Ru(cyclo[CCHCHCHCHCH])(chd) adsorbed on Ru(10-15), chd: 1,3-cyclohexadiene / rev-vdW-DF2 / net Bader charge on the adsorbate: -0.64 e / work function change on adsorption (one adsorbate per 1.69 nm²): -0.87 eV / highest harmonic wavenumber of the adsorbate: 3058 cm-1